r²SCAN predicts that a bromine dopant on a chlorine site in tetragonal YBi2O4Cl [P4/mmm] (sublattice concentration 1/4) has a unit-cell parameter a of 3.869 Å, a c of 9.044 Å, an average of the 20 shortest interatomic distances from the doping site of 3.613 Å and a per-atom volume change ΔV/V0 of 1.086 %. PBE gives a gallium dopant on a silicon site (site 2 of 2) in tetragonal ordered Ge0.5Si2.5N4 [I-4] (sublattice concentration 1/10) a unit-cell parameter a of 6.597 Å, a c of 6.617 Å, an average of the 4 shortest interatomic distances from the doping site of 1.921 Å and a per-atom volume change ΔV/V0 of 2.251 %. PBEsol predicts that trigonal ZnSnPAs [P3m1] has a unit-cell parameter a of 4.033 Å and a c of 6.704 Å. PBE gives In2GaP3 [P3m1] a unit-cell parameter a of 4.106 Å and a c of 10.07 Å. r²SCAN gives rhombohedral ordered Mg0.5Zn0.5O [R3m] a unit-cell parameter a of 3.229 Å, a c of 15.71 Å, a calculated density of 4.272 g cm⁻³, an average nearest-neighbor distance ⟨dNN⟩ of 1.967 Å and a minimum nearest-neighbour distance of 1.962 Å. PBE gives a potassium dopant on a sodium site in rhombohedral ordered Na0.5Li0.5Ta0.5Nb0.5O3 [R3] (sublattice concentration 1/4) a unit-cell parameter a of 5.447 Å, a c of 13.97 Å, an average of the 6 shortest interatomic distances from the doping site of 2.627 Å and a per-atom volume change ΔV/V0 of 2.381 %. PBEsol predicts that tetragonal TiAu2 [I4/mmm] (ε_biaxial = -0.8%, strain plane (001)) has a unit-cell parameter a of 3.386 Å and a c of 8.514 Å. As measured, unstrained TiAu2 (I4/mmm) has a = 3.43 Å. PBEsol gives trigonal ordered InAs0.5Sb0.5 [P3m1] a unit-cell parameter a of 4.449 Å and a c of 7.326 Å. PBE+D3(BJ) predicts that trigonal PdTeSe [P3m1] has a unit-cell parameter a of 3.915 Å and a c of 14.61 Å. r²SCAN predicts that cubic SrCaOsH6 [F-43m] has a unit-cell parameter a of 7.435 Å, a calculated density of 5.236 g cm⁻³, an average nearest-neighbor distance ⟨dNN⟩ of 1.925 Å and a minimum nearest-neighbour distance of 1.723 Å. PBEsol gives monoclinic GeSi2O6 [C2] a unit-cell parameter a of 8.665 Å, a lattice constant b of 4.931 Å, a c of 5.511 Å, a calculated density of 3.171 g cm⁻³, an average nearest-neighbor distance ⟨dNN⟩ of 1.639 Å and an average distance between Ge and its 4 nearest neighbours of 1.741 Å. r²SCAN predicts that trigonal ordered Hg0.5Zn0.5Se0.5Te0.5 [P3m1] has a unit-cell parameter a of 4.339 Å and a c of 7.116 Å. r²SCAN gives a selenium dopant on a nitrogen site (site 2 of 4) in trigonal ordered Ga2.5Al0.5N2As [P3m1] (sublattice concentration 1/12) a unit-cell parameter a of 3.508 Å, a c of 17.30 Å, an average of the 4 shortest interatomic distances from the doping site of 2.502 Å and a per-atom volume change ΔV/V0 of 4.742 %. PBE gives hexagonal ordered Mg0.75Zn0.25O [P-6m2] a unit-cell parameter a of 3.515 Å and a c of 8.568 Å. PBEsol gives an aluminum dopant on a boron site in cubic LaB6 [Pm-3m] (sublattice concentration 1/24) a unit-cell parameter a of 4.207 Å, an average of the 5 shortest interatomic distances from the doping site of 1.998 Å and a per-atom volume change ΔV/V0 of 5.590 %. r²SCAN predicts that LaY3O6 [P3m1] has a unit-cell parameter a of 3.730 Å, a c of 11.83 Å, a calculated density of 5.841 g cm⁻³, an average nearest-neighbor distance ⟨dNN⟩ of 2.312 Å and a minimum nearest-neighbour distance of 2.218 Å. PBE+D3(BJ) predicts that I substituting for Te in trigonal Te [P3221] (1 in 27) has a unit-cell parameter a of 4.284 Å, a c of 6.030 Å, an average of the 2 shortest interatomic distances from the doping site of 3.247 Å and a per-atom volume change ΔV/V0 of 0.840 %. PBEsol predicts that Cu substituting for Cd in CdHgSTe [R3m] (1 in 7) has a unit-cell parameter a of 4.307 Å, a c of 21.46 Å, an average of the 4 shortest interatomic distances from the doping site of 2.450 Å and a per-atom volume change ΔV/V0 of -2.702 %. PBE gives a carbon dopant on a nitrogen site (site 1 of 4) in orthorhombic ordered Sc0.5In0.25Ga0.25N [Pmm2] (sublattice concentration 1/16) a unit-cell parameter a of 3.220 Å, a lattice constant b of 4.553 Å, a c of 6.344 Å, an average of the 6 shortest interatomic distances from the doping site of 2.285 Å and a per-atom volume change ΔV/V0 of 0.756 %. PBE gives rocksalt PbTe [Fm-3m] a unit-cell parameter a of 6.554 Å. Experiment gives it a = 6.454 Å (300 K). PBEsol gives Hf2N2O [Cm] a unit-cell parameter a of 13.46 Å, a lattice constant b of 3.241 Å, a c of 8.112 Å, a calculated density of 11.46 g cm⁻³, an average nearest-neighbor distance ⟨dNN⟩ of 2.098 Å and a cell angle beta (conventional cell) of 99.97 degrees. PBEsol gives Ga substituting for Si in Ti2SiGe [Pmmm] (1 in 8) a unit-cell parameter a of 3.647 Å, a lattice constant b of 3.779 Å, a c of 4.322 Å, an average of the 12 shortest interatomic distances from the doping site of 2.784 Å and a per-atom volume change ΔV/V0 of 0.264 %. PBEsol gives SrPtZnGa [R3m] a unit-cell parameter a of 4.370 Å, a c of 16.06 Å, a calculated density of 7.834 g cm⁻³, an average nearest-neighbor distance ⟨dNN⟩ of 2.691 Å and a minimum nearest-neighbour distance of 2.524 Å. PBEsol gives rhombohedral ordered TiPtGe0.5Si0.5 [R3m] a unit-cell parameter a of 4.155 Å, a c of 20.38 Å, a calculated density of 9.589 g cm⁻³, an average nearest-neighbor distance ⟨dNN⟩ of 2.524 Å and a minimum nearest-neighbour distance of 2.505 Å.